First-principles data

Task: estimate the LAK on r²SCAN geometries result for an O atom (bonded to 3 In and 1 Zn; 3.57 Å from the defect) at interstitial H (charge +1; as a hydroxyl; nearest metals In at 2.6 Å, In at 2.6 Å, In at 2.7 Å, Ga at 2.8 Å and Ga at 2.8 Å) in low-density amorphous InGaZnO<sub>4</sub> (5.53 g/cm³) (remark: such values missed their lab check; a learned potential made the glass; includes a lasting rearrangement of the glass).
Answer: ¹⁷O quadrupole coupling C_Q (eQV_zz/h) -2.58 MHz